AlSCl (R3m), -0.8% uniaxial strain along [11-20]; DD-r2SCANH; computed band gap: 6.1 eV
Nb$_3$TaAsP$_3$ (Cm), at 10 GPa; rSCAN; density of states within about 0.2 eV of the Fermi level: 0.121 states/eV per atom